Computed values

polar o-ZrO2 with 6.25% of the cations replaced by Si (clamped to the polar phase's (111) plane at 0% biaxial strain, in its own lowest orientation, one quasi-random Zr30Si2O64 cell) was studied in r2SCAN+rVV10 (remark: not checked against measurements), where its calculated band gap (counting any defect levels) equals 4.28 eV.
Within HSE06 on r2SCAN+rVV10 geometries, an anatase TiO2 supercell of 8 formula units with 2 Sc and 2 Sb substituting for Ti (lowest arrangement found, stress-free, space group P2221) (remark: not checked against measurements) is found to have a calculated band gap of 4.87 eV.
Within HSE06, wurtzite GaN with 8.33% Zn and 8.33% Ti on the cation sublattice (stress-free, one quasi-random Ga40Zn4Ti4N48 cell) (remark: this method missed its lab check) is found to have a calculated band gap (counting any defect levels) of 2.90 eV.
monoclinic (P21/c) Hf0.5Zr0.5O2 with Ti on 6.25% of the cation sites (clamped to the polar phase's (001) plane at +1% biaxial strain, in its own lowest orientation, one quasi-random Hf15Zr15Ti2O64 cell) was studied in HSE06 on r2SCAN+rVV10 geometries (remark: not checked against measurements), where its calculated band gap (counting any defect levels) equals 4.69 eV.